Simulation summary

Formula  Case  Method  Remark  ¹⁷O quadrupolar coupling constant C_Q [MHz]  Electric field gradient asymmetry parameter
amorphous InGaZnO4 of low density (5.53 g/cm³)  O atom (bonded to 1 In, 1 Ga and 2 Zn at 1.94 to 2.22 Å), defect-free, quenched sample 1  r²SCAN  such values missed their lab check; a learned potential made the glass  -0.84  0.46